diamond cubic Si in Fd$\bar{3}$m, Y$_{i}$, charge +1, spin 1, about C3v symmetry, nucleus: Si with 4 Si at 2.35 to 2.36 Å, 5.99 Å from the atom with the most spin, mean of 3 alike | PBEsol on HSE06 geometries (remark: the ground state is unsure; the isotropic part lacks core polarization) | isotropic ²⁹Si hyperfine coupling a -11.2 MHz | axial ²⁹Si hyperfine coupling b (A∥ = a + 2b) -0.19 MHz